Computed values

crystal, case, theory, remark, result
clean C54-TiSi2(001), "surface Ti atom (bonded to 6 Si, and to O of the adsorbate; level with the adsorbate-free surface's top heavy atom) beside reacted SOCl2 (split into S (on Si and Ti), O (on Si and Ti) and 2 × Cl (on Ti)), surface coverage 0.64 nm⁻²", RPBE ΔSCF on r2SCAN+rVV10 geometries, "its lab check passed, but had no case like this; the thin slab distorts; the surface is metastable, as it has a lower form; other products may be lower", Ti 2p3/2 BE shift from the substrate signal 0.77 eV
clean TiN(100) slab, "surface Ti atom (bonded to 5 N, and to Si of the adsorbate; level with the adsorbate-free surface's top heavy atom) beside reacted SiMe2Cl2 (split into C2H6ClSi (on Ti) and Cl (on Ti)), surface coverage 0.86 nm⁻²", RPBE ΔSCF on r2SCAN+rVV10 geometries, "its lab check passed, but had no case like this; other products may be lower", Ti 2p3/2 BE shift from the substrate signal -0.01 eV
"chlorinated rutile TiO2(110), with 2.6 terminal Cl and 2.6 bridging Cl per nm²", "surface Ti atom (bonded to 5 O, and to O of the adsorbate; 2.7 Å below the adsorbate-free surface's top heavy atom; one of 2 alike) beside intact adsorbed RuO4, surface coverage 0.87 nm⁻²", r2SCAN ΔSCF on r2SCAN+rVV10 geometries, "its lab check passed, but had no case like this; the substrate's Ti line converged slowly; less sure, as electrons probably drifted into a level that the hole pulls down; less sure for a transition metal in a compound", Ti 2p3/2 BE shift from the substrate signal -0.15 eV; screening component of the substrate-referenced titanium 2p3/2 binding-energy shift 0.12 eV
dimerized (100) surface of Si0.5Ge0.5 with (2×1) periodicity and one hydrogen atom adsorbed on each dimer atom, "Ti atom (in C6H18N3Ti; bonded to 3 N, and to Si of the surface) of the adsorbed product of the step Si-H* + Ti(NMe2)4 → Si-Ti(NMe2)3* + HNMe2, surface coverage 0.82 nm⁻²", r2SCAN ΔSCF on r2SCAN+rVV10 geometries, not checked against measurements; one random arrangement of the alloy; the product may have lower forms; less sure for a transition metal in a compound, core-level Ti 2p3/2 binding-energy shift (relative to Ti bonded to 4 N in gaseous Ti(NMe2)4) -0.36 eV; initial-state part of the Ti 2p3/2 shift (relative to Ti bonded to 4 N in gaseous Ti(NMe2)4) 1.20 eV; final-state (screening) part of the Ti 2p3/2 shift (relative to Ti bonded to 4 N in gaseous Ti(NMe2)4) -1.56 eV
"HfO2(-111) (monoclinic, clean surface)", "Ti atom (in I3Ti; bonded to 3 I, and to 2 O of the surface) of reacted TiI4 (split into I3Ti (on Hf and O) and I (on Hf)), surface coverage 0.76 nm⁻²", r2SCAN ΔSCF on r2SCAN+rVV10 geometries, "not checked against measurements; other products may be lower; less sure, as electrons probably drifted into a level that the hole pulls down; less sure for a transition metal in a compound", core-level Ti 2p3/2 binding-energy shift (relative to Ti bonded to 4 I in gaseous titanium tetraiodide) -0.83 eV; final-state (screening) part of the Ti 2p3/2 shift (relative to Ti bonded to 4 I in gaseous titanium tetraiodide) -0.81 eV
Ta(110) (clean surface), "Ti atom (in C6H18N3Ti; bonded to 3 N, and to Ta of the surface) of the adsorbed product of the step Ti(NMe2)4 → Ti(NMe2)3* + NMe2*, surface coverage 0.81 nm⁻²", r2SCAN ΔSCF on r2SCAN+rVV10 geometries, not checked against measurements; the product may have lower forms; less sure for a transition metal in a compound, "core-level Ti 2p3/2 binding-energy shift (relative to Ti bonded to 4 N in gaseous Ti(NMe2)4, after adding the adsorbate-free surface's work function) -1.28 eV; initial-state part of the Ti 2p3/2 shift (relative to Ti bonded to 4 N in gaseous Ti(NMe2)4, after adding the adsorbate-free surface's work function) 1.71 eV; final-state (screening) part of the Ti 2p3/2 shift (relative to Ti bonded to 4 N in gaseous Ti(NMe2)4, after adding the adsorbate-free surface's work function) -2.99 eV"
Rh(111) (clean surface), "Ti atom (in Cl2Ti; bonded to 2 Cl, and to 4 Rh of the surface) of the adsorbed product of the step TiCl3* → TiCl2* + Cl* (earlier: TiCl4 dissociates at its bond to Cl), surface coverage 1.01 nm⁻²", r2SCAN ΔSCF on r2SCAN+rVV10 geometries, not checked against measurements; the product may have lower forms; less sure for a transition metal in a compound, "shift in Ti 2p3/2 core ionisation energy (binding energy plus adsorbate-free surface work function) relative to titanium attached to 4 Cl in TiCl4 gas -5.28 eV; initial-state Ti 2p3/2 binding energy shift (vs. Ti bound to 4 Cl in gaseous TiCl4, work function of the adsorbate-free surface added) -1.90 eV; final-state (FS) term of the Ti 2p3/2 CLS (ref. Ti bound to 4 Cl in TiCl4 gas, adsorbate-free surface WF added) -3.38 eV"
bare MgO(100), "Ti atom (in Cl3Ti; bonded to 3 Cl, and to 2 O of the surface) of the adsorbed product of the step TiCl4 → TiCl3* + Cl*, coverage 0.71 per nm²", r2SCAN ΔSCF on r2SCAN+rVV10 geometries, "not checked against measurements; the product may have lower forms; less sure, as electrons probably drifted into a level that the hole pulls down; less sure for a transition metal in a compound", Ti 2p3/2 binding energy shift relative to Ti bonded to 4 Cl in gas-phase TiCl4 -3.27 eV; final-state component ΔE_final of the Ti 2p3/2 shift from Ti bonded to 4 Cl in TiCl4 gas -1.42 eV